First-principles data

With r2SCAN with HSE06 band edges, we obtain for an aluminum antisite on the calcium site in Ca11Al14O32 (C2, no. 5) (4c position, (x, y, z) = (0.13, 0.36, 0.39), growth chemical potentials minimizing the defect's E_form) (remark: further charges may be stable) an energy of defect formation with the Fermi level at the gap centre of 0.28 eV.
Calculations on sulfur-site bromine in r-BS (in the growth environment that most promotes this defect) with r2SCAN+rVV10 with HSE06 band edges yield an energy of defect formation with the Fermi level at the gap centre of 3.46 eV.
Calculations on copper-site magnesium in roterbärite (BiCuPdSe3) with HSE06 (remark: further charges may be stable) yield a (0/+) defect level above the top of the valence band of 1.00 eV and a (0/+) defect level below the bottom of the conduction band of 0.00 eV.
Calculations on N vacancy in Y3ONS2 (C2/m) with r2SCAN with HSE06 band edges (remark: further charges may be stable) yield an unpaired electron number in the q = +3 state of 0.00, an unpaired electron number in the q = +2 state of 1 and an unpaired electron number in the q = +1 state of 0.00.
Calculations on zinc-site sodium paired with zinc-site silver in zinc-blende ZnS with r2SCAN yield an E_rel (lowest found at r = 5.39 Å, q = -2, zero at the nearest pair) of -0.21 eV.
With r2SCAN, we obtain for a (0001) slab of La3YAl8 (P3m1, no. 156) (top layer half a plane of Al, then La) a work function Φ of 2.4 eV.
Calculations on a random solid solution of Y3ScIr7Ge6 (Im-3m, no. 229) with r2SCAN yield an average volume per atom of 17 Å³/atom.
With r2SCAN with HSE06 band edges, we obtain for oxygen-site nitrogen in β-Li3TaO4 (8f site at (0.17, 0.38, 0.86)) an unpaired electron number in the q = +3 state of 0.00, an unpaired electron number in the q = +2 state of 1, an unpaired electron number in the q = +1 state of 0.00, an unpaired electron number in the q = 0 state of 1 and an unpaired electron number in the q = -1 state of 0.00.
Calculations on hydrogen at an interstitial site in α-LiAlSi2O6 with HSE06 yield a (-/+) defect level above the top of the valence band of 4.91 eV and a (-/+) defect level below the bottom of the conduction band of 2.63 eV.
Calculations on the (001) surface of Pd3S (Cmcm) (ending in half a plane of Pd over Pd2S) with r2SCAN yield an azimuthally averaged tensile surface stress of 0.8 N/m.
Calculations on N on O's site next to Zr on Ga's site in beta-Ga2O3 (C2/m) with PBE0 yield a pairing energy ((N_O-Zr_Ga)[2+] formed from N_O[+] + Zr_Ga[+], energy cost of separating the pair) of -0.61 eV, a pairing energy ((N_O-Zr_Ga)[+] formed from N_O[0] + Zr_Ga[+], energy cost of separating the pair) of -0.39 eV and a pairing energy ((N_O-Zr_Ga)[0] formed from N_O[-] + Zr_Ga[+], energy cost of separating the pair) of 0.40 eV.
Calculations on a (1 0 1) slab of CeCo4B4-type YRh4B4 (top layer B, then half a plane of Y and Rh) with r2SCAN yield an azimuthally averaged tensile surface stress of 2.1 N/m.